Simulation summary

We ran the Boltzmann equation for a metal (on r2SCAN's electron-phonon coupling, with PBEsol's spin-orbit correction) on TaMo4 in I4/mmm and found that its r2SCAN electron mean free path at 300 K, including any spin-orbit correction is 21.4 nm, its phonon contribution to the electrical resistivity at 300 K is 5.48 uOhm cm, its line resistivity at 8 nm linewidth and 300 K (square cross-section, r2SCAN with any spin-orbit coupling correction) is 18.4 uOhm cm, its r2SCAN Drude scattering time τ of electrons at 300 K, including any SOC correction is 22.7 fs, its resistivity anisotropy ρ_max/ρ_min (r2SCAN, with any spin-orbit correction) is 1.36 and its electrical resistivity due to phonon scattering at 300 K in the direction of highest conductivity (r²SCAN plus any spin-orbit coupling correction) is 4.99 uOhm cm.

When the Mg-Ag compound Mg4Ag3 in I4/mmm, no. 139 is calculated with phonons alone in r2SCAN, at 300 K, the r2SCAN electron mean free path at 300 K, including any spin-orbit correction is 25.0 nm and the intrinsic (phonon-limited) resistivity ρ_e-ph at T = 300 K (r²SCAN plus SOC correction, if any) is 4.43 uOhm cm.

When Ba7LaRh3 in Cm is calculated with phonons alone in r2SCAN, at 300 K (remark: relaxed again to a volume 9% larger than its try's), the r2SCAN electron mean free path at 300 K, including any spin-orbit correction is 7.8 nm and the intrinsic (phonon-limited) resistivity ρ_e-ph at T = 300 K (r²SCAN plus SOC correction, if any) is 52.91 uOhm cm.

We ran phonons alone in r2SCAN, at 300 K on Al2Ti5N3 (aluminum titanium nitride) in R-3m, no. 166 and found that its r2SCAN electron mean free path at 300 K, including any spin-orbit correction is 5.3 nm and its intrinsic (phonon-limited) resistivity ρ_e-ph at T = 300 K (r²SCAN plus SOC correction, if any) is 42.27 uOhm cm.

We ran phonons alone in r2SCAN, at 300 K on CaCu5-type SrCu5 in P6/mmm, no. 191 and found that its r2SCAN electron mean free path at 300 K, including any spin-orbit correction is 12.3 nm and its intrinsic (phonon-limited) resistivity ρ_e-ph at T = 300 K (r²SCAN plus SOC correction, if any) is 10.36 uOhm cm.

We ran phonons alone in r2SCAN, at 300 K on SrAg in Pnma and found that its r2SCAN electron mean free path at 300 K, including any spin-orbit correction is 12.1 nm and its phonon contribution to the electrical resistivity at 300 K is 19.16 uOhm cm.

We ran the Boltzmann equation for a metal (on r2SCAN's electron-phonon coupling, with PBEsol's spin-orbit correction) on Sc5Sb4Te in Immm and found that its r2SCAN electron mean free path at 300 K, including any spin-orbit correction is 14.8 nm, its phonon contribution to the electrical resistivity at 300 K is 22.20 uOhm cm, its line resistivity at 8 nm linewidth and 300 K (square cross-section, r2SCAN with any spin-orbit coupling correction) is 38.6 uOhm cm, its r2SCAN Drude scattering time τ of electrons at 300 K, including any SOC correction is 24.7 fs, its resistivity anisotropy ρ_max/ρ_min (r2SCAN, with any spin-orbit correction) is 1.22 and its electrical resistivity due to phonon scattering at 300 K in the direction of highest conductivity (r²SCAN plus any spin-orbit coupling correction) is 20.17 uOhm cm.

We ran phonons alone in r2SCAN, at 300 K on NbMoB (niobium molybdenum boride) in Cmcm, no. 63 and found that its r2SCAN electron mean free path at 300 K, including any spin-orbit correction is 10.0 nm and its phonon contribution to the electrical resistivity at 300 K is 15.80 uOhm cm.

When the Ta-W compound TaW7 in P4/mmm, no. 123 is calculated with the Boltzmann equation for a metal (on r2SCAN's electron-phonon coupling, with PBEsol's spin-orbit correction), the r2SCAN electron mean free path at 300 K, including any spin-orbit correction is 25.5 nm, the intrinsic (phonon-limited) resistivity ρ_e-ph at T = 300 K (r²SCAN plus SOC correction, if any) is 6.02 uOhm cm, the line resistivity at 8 nm linewidth and 300 K (square cross-section, r2SCAN with any spin-orbit coupling correction) is 23.1 uOhm cm, the τ_Drude(300 K) is 24.0 fs, the resistivity anisotropy ρ_max/ρ_min (r2SCAN, with any spin-orbit correction) is 1.02 and the electrical resistivity due to phonon scattering at 300 K in the direction of highest conductivity (r²SCAN plus any spin-orbit coupling correction) is 5.98 uOhm cm.

When the Sr-Mg-Ag compound SrMgAg2 in P63/mmc, no. 194 is calculated with phonons alone in r2SCAN, at 300 K, the r2SCAN electron mean free path at 300 K, including any spin-orbit correction is 13.2 nm and the intrinsic (phonon-limited) resistivity ρ_e-ph at T = 300 K (r²SCAN plus SOC correction, if any) is 10.69 uOhm cm.

We ran the Boltzmann equation for a metal (on r2SCAN's electron-phonon coupling, with PBEsol's spin-orbit correction) on YPb2 in Cmcm and found that its r2SCAN electron mean free path at 300 K, including any spin-orbit correction is 3.0 nm, its phonon contribution to the electrical resistivity at 300 K is 65.79 uOhm cm, its line resistivity at 8 nm linewidth and 300 K (square cross-section, r2SCAN with any spin-orbit coupling correction) is 69.8 uOhm cm, its r2SCAN Drude scattering time τ of electrons at 300 K, including any SOC correction is 4.2 fs, its resistivity anisotropy ρ_max/ρ_min (r2SCAN, with any spin-orbit correction) is 1.55 and its electrical resistivity due to phonon scattering at 300 K in the direction of highest conductivity (r²SCAN plus any spin-orbit coupling correction) is 53.04 uOhm cm.

We ran phonons alone in r2SCAN, at 300 K on the La-Mg-Ga compound LaMg2Ga4 in Immm, no. 71 and found that its r2SCAN electron mean free path at 300 K, including any spin-orbit correction is 6.1 nm and its phonon contribution to the electrical resistivity at 300 K is 33.95 uOhm cm.

When InSnTe2 (indium tin telluride) in R-3m, no. 166 is calculated with the Boltzmann equation for a metal (on r2SCAN's electron-phonon coupling, with PBEsol's spin-orbit correction), the r2SCAN electron mean free path at 300 K, including any spin-orbit correction is 3.4 nm, the phonon contribution to the electrical resistivity at 300 K is 62.17 uOhm cm, the line resistivity at 8 nm linewidth and 300 K (square cross-section, r2SCAN with any spin-orbit coupling correction) is 77.3 uOhm cm, the r2SCAN Drude scattering time τ of electrons at 300 K, including any SOC correction is 3.7 fs, the resistivity anisotropy ρ_max/ρ_min (r2SCAN, with any spin-orbit correction) is 1.12 and the electrical resistivity due to phonon scattering at 300 K in the direction of highest conductivity (r²SCAN plus any spin-orbit coupling correction) is 57.84 uOhm cm.

We ran phonons alone in r2SCAN, at 300 K on CaPd2As2 in I4/mmm and found that its r2SCAN electron mean free path at 300 K, including any spin-orbit correction is 5.7 nm and its phonon contribution to the electrical resistivity at 300 K is 26.67 uOhm cm.

We ran phonons alone in r2SCAN, at 300 K on V5Ga2C3 (vanadium gallium carbide) in R-3m, no. 166 and found that its r2SCAN electron mean free path at 300 K, including any spin-orbit correction is 6.7 nm and its intrinsic (phonon-limited) resistivity ρ_e-ph at T = 300 K (r²SCAN plus SOC correction, if any) is 22.82 uOhm cm.

We ran the Boltzmann equation for a metal (on r2SCAN's electron-phonon coupling, with PBEsol's spin-orbit correction) on LiHf3Te6 in P-3m1 and found that its r2SCAN electron mean free path at 300 K, including any spin-orbit correction is 3.2 nm, its intrinsic (phonon-limited) resistivity ρ_e-ph at T = 300 K (r²SCAN plus SOC correction, if any) is 131.21 uOhm cm, its line resistivity at 8 nm linewidth and 300 K (square cross-section, r2SCAN with any spin-orbit coupling correction) is 107.9 uOhm cm, its r2SCAN Drude scattering time τ of electrons at 300 K, including any SOC correction is 6.0 fs, its ratio of the largest to the smallest principal resistivity is 80.08 and its phonon-limited resistivity along the most conductive direction at 300 K is 88.02 uOhm cm.

When Ba2N (barium nitride) in R-3m, no. 166 is calculated with phonons alone in r2SCAN, at 300 K, the r2SCAN electron mean free path at 300 K, including any spin-orbit correction is 7.1 nm and the intrinsic (phonon-limited) resistivity ρ_e-ph at T = 300 K (r²SCAN plus SOC correction, if any) is 71.39 uOhm cm.

When Hf3Pd4Si4 in Immm is calculated with the Boltzmann equation for a metal (on r2SCAN's electron-phonon coupling, with PBEsol's spin-orbit correction), the r2SCAN electron mean free path at 300 K, including any spin-orbit correction is 14.4 nm, the phonon contribution to the electrical resistivity at 300 K is 52.90 uOhm cm, the line resistivity at 8 nm linewidth and 300 K (square cross-section, r2SCAN with any spin-orbit coupling correction) is 74.4 uOhm cm, the r2SCAN Drude scattering time τ of electrons at 300 K, including any SOC correction is 29.2 fs, the resistivity anisotropy ρ_max/ρ_min (r2SCAN, with any spin-orbit correction) is 3.29 and the electrical resistivity due to phonon scattering at 300 K in the direction of highest conductivity (r²SCAN plus any spin-orbit coupling correction) is 34.70 uOhm cm.

When La3B2N4 in Immm, no. 71 is calculated with phonons alone in r2SCAN, at 300 K, the r2SCAN electron mean free path at 300 K, including any spin-orbit correction is 14.7 nm and the phonon contribution to the electrical resistivity at 300 K is 31.81 uOhm cm.

When Er5Si3 (erbium silicide) in P63/mcm, no. 193 is calculated with phonons alone in r2SCAN, at 300 K, the r2SCAN electron mean free path at 300 K, including any spin-orbit correction is 3.9 nm and the intrinsic (phonon-limited) resistivity ρ_e-ph at T = 300 K (r²SCAN plus SOC correction, if any) is 110.09 uOhm cm.

We ran phonons alone in r2SCAN, at 300 K on Sc2TiN3 (scandium titanium nitride) in I4/mmm, no. 139 and found that its r2SCAN electron mean free path at 300 K, including any spin-orbit correction is 8.4 nm and its intrinsic (phonon-limited) resistivity ρ_e-ph at T = 300 K (r²SCAN plus SOC correction, if any) is 18.55 uOhm cm.

When Sc3TiN4 (scandium titanium nitride) in Cmmm, no. 65 is calculated with phonons alone in r2SCAN, at 300 K, the r2SCAN electron mean free path at 300 K, including any spin-orbit correction is 11.8 nm and the intrinsic (phonon-limited) resistivity ρ_e-ph at T = 300 K (r²SCAN plus SOC correction, if any) is 14.89 uOhm cm.

When Hf2SbO2 in I4/mmm, no. 139 is calculated with the Boltzmann equation for a metal (on r2SCAN's electron-phonon coupling, with PBEsol's spin-orbit correction), the r2SCAN electron mean free path at 300 K, including any spin-orbit correction is 9.0 nm, the intrinsic (phonon-limited) resistivity ρ_e-ph at T = 300 K (r²SCAN plus SOC correction, if any) is 30.56 uOhm cm, the line resistivity at 8 nm linewidth and 300 K (square cross-section, r2SCAN with any spin-orbit coupling correction) is 33.8 uOhm cm, the r2SCAN Drude scattering time τ of electrons at 300 K, including any SOC correction is 15.9 fs, the ratio of the largest to the smallest principal resistivity is 8.01 and the phonon-limited resistivity along the most conductive direction at 300 K is 21.64 uOhm cm.

When the Mg-Ag compound Mg7Ag2 in P-3m1, no. 164 is calculated with phonons alone in r2SCAN, at 300 K, the r2SCAN electron mean free path at 300 K, including any spin-orbit correction is 19.3 nm and the intrinsic (phonon-limited) resistivity ρ_e-ph at T = 300 K (r²SCAN plus SOC correction, if any) is 7.52 uOhm cm.

When the Sr-Ca-Zn compound SrCaZn in P4/nmm, no. 129 is calculated with phonons alone in r2SCAN, at 300 K, the r2SCAN electron mean free path at 300 K, including any spin-orbit correction is 7.7 nm and the intrinsic (phonon-limited) resistivity ρ_e-ph at T = 300 K (r²SCAN plus SOC correction, if any) is 25.63 uOhm cm.

When the Sc-Pd-Zn compound ScPdZn in Cmcm, no. 63 is calculated with phonons alone in r2SCAN, at 300 K, the r2SCAN electron mean free path at 300 K, including any spin-orbit correction is 7.9 nm and the intrinsic (phonon-limited) resistivity ρ_e-ph at T = 300 K (r²SCAN plus SOC correction, if any) is 17.46 uOhm cm.

When Ti3N2 in R-3c is calculated with phonons alone in r2SCAN, at 300 K, the r2SCAN electron mean free path at 300 K, including any spin-orbit correction is 4.9 nm and the intrinsic (phonon-limited) resistivity ρ_e-ph at T = 300 K (r²SCAN plus SOC correction, if any) is 44.70 uOhm cm.

We ran the Boltzmann equation for a metal (on r2SCAN's electron-phonon coupling, with PBEsol's spin-orbit correction) on Sc5Bi4Se (scandium bismuth selenide) in I4/mmm, no. 139 and found that its r2SCAN electron mean free path at 300 K, including any spin-orbit correction is 6.1 nm, its intrinsic (phonon-limited) resistivity ρ_e-ph at T = 300 K (r²SCAN plus SOC correction, if any) is 77.07 uOhm cm, its line resistivity at 8 nm linewidth and 300 K (square cross-section, r2SCAN with any spin-orbit coupling correction) is 103.7 uOhm cm, its r2SCAN Drude scattering time τ of electrons at 300 K, including any SOC correction is 10.5 fs, its resistivity anisotropy ρ_max/ρ_min (r2SCAN, with any spin-orbit correction) is 1.72 and its electrical resistivity due to phonon scattering at 300 K in the direction of highest conductivity (r²SCAN plus any spin-orbit coupling correction) is 66.29 uOhm cm.

When NiZn4 in I4/m is calculated with phonons alone in r2SCAN, at 300 K, the r2SCAN electron mean free path at 300 K, including any spin-orbit correction is 16.7 nm and the phonon contribution to the electrical resistivity at 300 K is 7.82 uOhm cm.

When HfZr2C3 (hafnium zirconium carbide) in P-3m1, no. 164 is calculated with the Boltzmann equation for a metal (on r2SCAN's electron-phonon coupling, with PBEsol's spin-orbit correction), the r2SCAN electron mean free path at 300 K, including any spin-orbit correction is 24.4 nm, the intrinsic (phonon-limited) resistivity ρ_e-ph at T = 300 K (r²SCAN plus SOC correction, if any) is 16.18 uOhm cm, the line resistivity at 8 nm linewidth and 300 K (square cross-section, r2SCAN with any spin-orbit coupling correction) is 60.3 uOhm cm, the r2SCAN Drude scattering time τ of electrons at 300 K, including any SOC correction is 28.9 fs, the resistivity anisotropy ρ_max/ρ_min (r2SCAN, with any spin-orbit correction) is 1.00 and the electrical resistivity due to phonon scattering at 300 K in the direction of highest conductivity (r²SCAN plus any spin-orbit coupling correction) is 16.16 uOhm cm.

When ZrCuSn in Pnma is calculated with the Boltzmann equation for a metal (on r2SCAN's electron-phonon coupling, with PBEsol's spin-orbit correction), the r2SCAN electron mean free path at 300 K, including any spin-orbit correction is 7.0 nm, the intrinsic (phonon-limited) resistivity ρ_e-ph at T = 300 K (r²SCAN plus SOC correction, if any) is 32.58 uOhm cm, the line resistivity at 8 nm linewidth and 300 K (square cross-section, r2SCAN with any spin-orbit coupling correction) is 32.5 uOhm cm, the r2SCAN Drude scattering time τ of electrons at 300 K, including any SOC correction is 14.9 fs, the ratio of the largest to the smallest principal resistivity is 2.13 and the phonon-limited resistivity along the most conductive direction at 300 K is 21.25 uOhm cm.

When Pr3As2S in Immm is calculated with phonons alone in r2SCAN, at 300 K, the r2SCAN electron mean free path at 300 K, including any spin-orbit correction is 11.4 nm and the intrinsic (phonon-limited) resistivity ρ_e-ph at T = 300 K (r²SCAN plus SOC correction, if any) is 21.31 uOhm cm.